crystal; symmetry; system; functional; remark; result
Al4CO4 (aluminum tetraoxycarbide); #36; uniaxial strain ε = +0.75% along [001]; DFT (PBEsol); -; "strain energy E_s 0.332 meV per atom; uniaxial stress (+ tensile, − compressive) 1.144 GPa"
Ag3LiNa2C6; #155; uniaxial strain ε = +0.75% along [11-20]; PET-MAD-S 1.6 (machine-learned potential); -; "strain energy E_s -0.005 meV per atom; uniaxial stress (+ tensile, − compressive) 0.055 GPa"
hexagonal magnesium boron nitride; -; +0.5% (11-20) biaxial strain; DFT (PBEsol); -; "strain energy E_s 0.318 meV per atom; average of the two in-plane principal stresses (tension taken as positive) 0.922 GPa"
Cs2GeF2Cl4; #139; +2% (001) biaxial strain; DFT (r2SCAN); -; "strain energy E_s 0.991 meV per atom; average of the two in-plane principal stresses (tension taken as positive) 0.264 GPa"
MnP-type tungsten phosphide; -; uniaxial strain ε = +2% along [100]; MACE-MPA-0 (machine-learned potential); -; "strain energy E_s 4.860 meV per atom; uniaxial stress (+ tensile, − compressive) 5.392 GPa"
rhombohedral perovskite lanthanum gallate; -; uniaxial strain ε = -2% along [0001]; DFT (r2SCAN); -; "strain energy E_s 4.356 meV per atom; uniaxial stress (+ tensile, − compressive) -5.814 GPa"
In2K3Br5; #139; applied [110]–[001] shear of +2.25%; CAM-B3LYP; -; "strain energy E_s 0.280 meV per atom; shear stress 0.105 GPa"
Ca3SnF2; Cmcm; +1.6% biaxial strain in the (001) plane, other dimensions held; DFT (r2SCAN); -; "strain energy E_s 3.466 meV per atom; average of the two in-plane principal stresses (tension taken as positive) 1.464 GPa"
ZnTe; P6422; +2.4% biaxial strain in the (11-20) plane; BEEF-vdW; -; "strain energy E_s 7.954 meV per atom; average of the two in-plane principal stresses (tension taken as positive) 1.961 GPa"
wurtzite magnesium selenide; -; +2.4% (11-20) biaxial strain; DFT (PBEsol); -; "strain energy E_s 6.145 meV per atom; average of the two in-plane principal stresses (tension taken as positive) 1.640 GPa"
GeSi7; P-4m2; -3% uniaxial strain along [001]; Tersoff (force field); -; "strain energy E_s 5.329 meV per atom; uniaxial stress (+ tensile, − compressive) -2.735 GPa"
Sc3HfZr2Ni6; C2/m; +1% biaxial strain in the (001) plane; PET-MAD-S 1.6 (machine-learned potential); -; "strain energy E_s 2.621 meV per atom; average of the two in-plane principal stresses (tension taken as positive) 1.117 GPa"
A15 trivanadium silicide; -; uniaxial strain ε = -2% along [110]; PET-MAD-S 1.6 (machine-learned potential); -; "strain energy E_s 3.614 meV per atom; uniaxial stress (+ tensile, − compressive) -4.472 GPa"
RbK3Ge2As4; #8; uniaxial strain ε = +2% along [100]; DFT (PBEsol); -; "strain energy E_s 1.127 meV per atom; uniaxial stress (+ tensile, − compressive) 0.578 GPa"
Hf3ZrO8; P-4m2; -2.25% biaxial strain in the (100) plane; TM; -; "strain energy E_s 11.94 meV per atom; average of the two in-plane principal stresses (tension taken as positive) -7.699 GPa"
NiAs-type CuSn; #194; +2% (0001) biaxial strain; DFT (r2SCAN); doubtful; strain energy E_s 8.089 meV per atom
ZnMgSe2; #115; applied [100]–[001] shear of +1.5%; PBEsol+D3(BJ); -; "strain energy E_s 0.399 meV per atom; shear stress 0.369 GPa"
Cd3Hg2S4Te; Imm2; +3% biaxial strain in the (100) plane, other dimensions held; PET-MAD-S 1.6 (machine-learned potential); -; "strain energy E_s 17.15 meV per atom; average of the two in-plane principal stresses (tension taken as positive) 3.107 GPa"
scheelite-type yttrium orthovanadate; -; -3% biaxial strain parallel to (100), zero out-of-plane strain; DFT (PBEsol); -; "strain energy E_s 24.00 meV per atom; average of the two in-plane principal stresses (tension taken as positive) -11.80 GPa"
wurtzite GaN; P63mc; +3% biaxial strain in the (11-20) plane; AM05; -; "strain energy E_s 23.41 meV per atom; average of the two in-plane principal stresses (tension taken as positive) 11.00 GPa"
orthorhombic cesium lead bromide; -; [100] axis strained by +2.4%, remaining dimensions unchanged; DFT-LDA; -; "strain energy E_s 1.765 meV per atom; uniaxial stress (+ tensile, − compressive) 0.656 GPa"
Cs2SrF4; I4/mmm; +0.5% biaxial strain in the (001) plane; BLYP; -; "strain energy E_s 0.211 meV per atom; average of the two in-plane principal stresses (tension taken as positive) 0.276 GPa"
Mg2AgInSe4; I-42m; +0.75% biaxial strain in the (100) plane; PET-OMat-S (machine-learned potential); -; "strain energy E_s 0.383 meV per atom; average of the two in-plane principal stresses (tension taken as positive) 0.289 GPa"
delafossite CuLaO2; -; -1.2% (0001) biaxial strain; rev-vdW-DF2; -; "strain energy E_s 3.006 meV per atom; average of the two in-plane principal stresses (tension taken as positive) -2.086 GPa"
Ag2ZnSiSSe3; Cm; -2.4% biaxial strain in the (100) plane, other dimensions held; DFT (r2SCAN); -; "strain energy E_s 11.90 meV per atom; average of the two in-plane principal stresses (tension taken as positive) -3.505 GPa"
BiZn4CsAs2; #123; uniaxial strain ε = +1% along [001]; HISS; -; "strain energy E_s 0.343 meV per atom; uniaxial stress (+ tensile, − compressive) 0.434 GPa"
AlInO3; #160; uniaxial strain ε = +0.5% along [11-20]; PET-OMAD-S (machine-learned potential); -; "strain energy E_s 0.159 meV per atom; uniaxial stress (+ tensile, − compressive) 0.961 GPa"
α-NaFeO2-type HfSrN2; -; +2% biaxial strain parallel to (0001), zero out-of-plane strain; CHGNet 0.3.0 (machine-learned potential); -; "strain energy E_s 12.10 meV per atom; average of the two in-plane principal stresses (tension taken as positive) 6.306 GPa"
Heusler Co2MnGa; Fm-3m; +3% uniaxial strain along [111]; hybrid DFT (HSE06); doubtful; "strain energy E_s 8.485 meV per atom; uniaxial stress (+ tensile, − compressive) 6.174 GPa"
Sn5S2Se2Te; R3m; -1.2% biaxial strain in the (10-10) plane; DFT (r2SCAN); doubtful: the cell's symmetry or starting geometry may have kept it from a lower structure; "strain energy E_s 7.178 meV per atom; average of the two in-plane principal stresses (tension taken as positive) 0.156 GPa"
CdCN2; R-3m; +3% shear strain between [0001] and [11-20]; PET-OMat-S (machine-learned potential); -; "strain energy E_s 0.696 meV per atom; shear stress 0.515 GPa"
inverse perovskite SnSr3O; -; [001] axis strained by +1.6%, remaining dimensions unchanged; optPBE-vdW; -; "strain energy E_s 1.710 meV per atom; uniaxial stress (+ tensile, − compressive) 1.338 GPa"